BN (space group F-43m), C on B's site next to Mg on B's site, in its lowest form at each charge | DFT-HSE06 (remark: a charge isn't stable at this strain; not checked against measurements) | transition level above the valence band top at +2% biaxial strain in the (001) plane in the most favourable orientation (+1/0): -0.063 eV
cubic boron monoarsenide, Be-C pair (Be_B–C_As), in its lowest form at each charge | DFT-HSE06 (remark: a charge isn't stable at this strain; not checked against measurements) | transition level above the valence band top at +2% biaxial strain in the (001) plane in the most favourable orientation (0/-1): -0.031 eV